1. Co2N (Pnnm), anion: N: r²SCAN hydrolysis reaction energy ΔE for NH3 generation -0.18 eV per H₂O